tetragonal LaPdAuSnGe (space group No. 129)
functional: r²SCAN
volume: 21.8 Å³ per atom